With LDA, we obtain for Sr2ZrGeO6 (space group Fm-3m, no. 225) (remark: doubtful: it includes the strain energy of another functional's geometry) a formation enthalpy of -3.26 eV/atom.
Calculations on Pb2CdS3 (space group P-3m1, no. 164) with RPBE yield a C33 of 84.26 GPa, a C44 of 28.33 GPa, a Poisson's ratio ν_H in the Hill approximation of 0.311, a longitudinal wave speed c_L in a polycrystal of 3.585 km s⁻¹, a S-wave velocity of the polycrystalline material of 1.878 km s⁻¹ and a θ_D from the mean sound velocity of 211.0 K.